BaSrNb4O12 (space group No. 10)
functional: DFT-r2SCAN
remark: doubtful
hole effective mass mh* harmonically averaged over directions: 1.786 m_0

BaCa3O4 (space group No. 221)
functional: DFT-PBEsol
Voigt–Reuss–Hill shear modulus: 59.00 GPa
VRH Young's modulus: 147.7 GPa
polycrystalline Poisson's ratio ν (Hill average): 0.252
polycrystalline longitudinal sound velocity: 6.478 km s⁻¹
transverse sound velocity vt of the polycrystalline aggregate: 3.732 km s⁻¹
Debye temperature from elastic wave velocities: 492.1 K

Ni2CuIn (space group I-4m2)
functional: DFT-PBEsol
enthalpy of formation: -0.04 eV per atom

Ba2SiS4 (space group Ama2)
functional: DFT-HSE06
calculated E_gap: 4.13 eV

CdO (space group P63/mmc), (0001) surface, 4.7 Å film
functional: HSE12
remark: doubtful: this k-mesh is coarse for a metal
electron affinity χ: 3.97 eV

In3GaSb4 (space group No. 121)
functional: optB86b-vdW
calculated gap between the highest occupied and lowest unoccupied levels: 0.000 eV

BaAg2Bi2 (space group No. 129), (100)-oriented surface, 9.9 Å thick layer
functional: HSE12s
electronic density of states near the Fermi level (within about 0.2 eV): 0.432 states/eV per atom

ZrTi2Pd3GeSi2 (space group No. 8)
functional: DFT-HSE06
strong-absorption onset (α = 10 μm⁻¹): 1.865 eV
reflectance R at λ = 589 nm: 56.29 %
real refractive index (589 nm): 6.330
extinction coefficient k at 589 nm: 2.048
real refractive index (193 nm): 1.883
extinction coefficient k at 193 nm: 2.546

V2CGe (space group No. 194), (11-20)-oriented surface, 5.9 Å thick layer
functional: DFT-HSE06
calculated E_gap: 0.00 eV
measured: bulk V2CGe (MAX phase, P63/mmc): band gap = 0 eV (a metal, no gap)

MgSnZn2O4 (space group No. 8)
functional: SG4
calculated E_gap: 1.36 eV

Mg2Si (space group Fm-3m)
functional: HSEsol
strong-absorption onset (α = 10 μm⁻¹): 2.533 eV
reflectance R at λ = 589 nm: 40.85 %
real refractive index (589 nm): 4.543
extinction coefficient k at 589 nm: 0.011
extinction coefficient k at 193 nm: 2.353
measured: refractive index = 4 (at 550 nm, approximate value)

CaCu2O3 (space group Pmmn), Pb substituting for Cu, 1 in 16
functional: DFT-PBEsol
electronic density of states near the Fermi level (within about 0.4 eV): 0.294 states/eV per atom

ThNI, bromine substitutional on iodine (Br_I) in a sheet, with 25% bromine
functional: DFT-HSE06
electron affinity χ: 2.69 eV

C54 TiGe2, (001)-oriented surface, 10.9 Å thick layer
functional: optB88-vdW
γ_surf: 1.58 J m-2

La4HfAs5 (space group No. 79)
functional: PET-OMat-S (machine-learned potential)
enthalpy of formation: -1.40 eV per atom

In2SnTeO8 (space group No. 65), (010)-oriented surface, 7.0 Å thick layer
functional: DFT-PBEsol
ionization energy: 7.57 eV